First-principles data

Compound & Case & Functional & Remark & Log10 of the net rate per site in s⁻¹, ignoring competing reactions (250 °C) & Log10 of the net rate per site in s⁻¹, ignoring competing reactions (400 °C) & Log10 of the net rate per site in s⁻¹, ignoring competing reactions (550 °C) \\
\hline
methylated amorphous SiO₂ with 2.8 Si-CH₃/nm² and 1.4 OH/nm² (model of SiOCH) & reaction O-H* + MoCl5 → O-MoCl4* + HCl at a full inhibitor layer of acetic acid (bound by AcOH + OH* → C2H3O2* + H2O; 0.7 per nm²), 1.45 nm² cell, gas at 10 Pa & transition-state theory on HSE06-D3(BJ)//r2SCAN+rVV10 & not checked against measurements; one patch of a glass that a learned potential made; the slab may have a lower form; with estimated vibrations & -16.2 & -12.8 & -10.6 \\